First-principles data

When C₁₄H₁₂CuN₂O₁₀ (space group P1̄) is calculated with r²SCAN+rVV10, the magnetisation is 0.032 T.
When Hg₃MnS₂F₆ (space group P3̄m1) is calculated with r²SCAN+U+rVV10, the hole mass (in the ab plane) is 3.5 m_e and the hole mass (along c) is 4.4 m_e.
We ran r²SCAN on Hf₂Zr₄Al₃N₃ (space group C2/c) and found that its electrons per atom (filled shells, N 2p) is 4.0 and its band centre from the Fermi level (filled shells, N 2p) is -5.42 eV.
When ZrPt2Cu (space group Pmmn) is calculated with r²SCAN, the absorption of a small sphere in water (400 to 700 nm) is 12 μm²/μm³ and the absorption of a small sphere in water (700 to 1350 nm) is 4.8 μm²/μm³.
When HfNbGa₂ (space group Amm2) is calculated with r²SCAN, the electrons per atom (filled shells, Hf 5d) is 3.0, the band centre from the Fermi level (filled shells, Hf 5d) is -1.99 eV, the electrons per atom (filled shells, Nb 4d) is 4.3, the band centre from the Fermi level (filled shells, Nb 4d) is -1.73 eV, the electrons per atom (filled shells, Ga 4s) is 1.0 and the band centre from the Fermi level (filled shells, Ga 4s) is -7.10 eV.
We ran r²SCAN on La₃BeScS₇ (space group P6₃) and found that its volume is 23.1 Å³/atom.
When Sc₃Ru₂Pd (space group P4/mmm) is calculated with r²SCAN, the elastic constant (C11) is 257 GPa, the elastic constant (C12) is 83.0 GPa, the elastic constant (C13) is 86.4 GPa, the elastic constant (C33) is 239 GPa, the elastic constant (C44) is 47.5 GPa and the elastic constant (C66) is 51.4 GPa.
When LaSc₃Co (space group Pm3̄m) is calculated with r²SCAN, the field gradient Vzz (La) is 0.00 ×10²¹ V/m², the field gradient Vzz (Sc) is -6.23 ×10²¹ V/m², the field gradient's asymmetry (Sc) is 0.00, the quadrupole coupling size (Sc) is 33.2 MHz, the highest NQR line (Sc) is 7.11 MHz and the field gradient Vzz (Co) is 0.00 ×10²¹ V/m².
Experimentally, Al2O3 (sapphire, R-3c) has a band gap of 9.0 eV (300 K). Experimentally, Al2O3 (α (sapphire), R-3c) has a band gap of 8.8 eV. When Al₂O₃ (aluminum oxide) (space group P2₁/c) is calculated with HSE, the calculated least direct gap is 6.37 eV and the calculated band gap with spin-orbit coupling is 6.37 eV.
When SrZn(OH)₄·H₂O (space group P1̄) is calculated with r²SCAN, the hole mass (at 36° from the normal to the bc plane) is 4.2 m_e, the hole mass (at 39° from the normal to the ab plane) is 6.8 m_e and the hole mass (at 28° from a) is 9.0 m_e.
When Cu2FeSnS4 (space group I-42m) is calculated with r²SCAN, the electron effective mass is 1.00 m_e.
We ran r²SCAN on Ti3Pd4In2 (space group C2/m) and found that its elastic constant (C11) is 222 GPa, its elastic constant (C12) is 132 GPa, its elastic constant (C13) is 99.8 GPa, its elastic constant (C22) is 215 GPa, its elastic constant (C23) is 99.0 GPa and its elastic constant (C33) is 224 GPa.
We ran r²SCAN on BaPtGaAl2 (space group I4mm) and found that its formation energy is -0.74 eV/atom.
When YVF₆ (space group Fm3̄m) is calculated with r²SCAN+U, the mean spins with what they induce (V) is 2 μB.
We ran r²SCAN+rVV10 on In₂NpBr₆ (space group P2₁/c) and found that its nearest neighbours (Np–Br) is 2.76 Å and its nearest neighbours (In–Br) is 3.27 Å.
When Zr5TaSb2 (space group I4/mcm) is calculated with r²SCAN, the states at the Fermi level is 0.90 per eV per atom.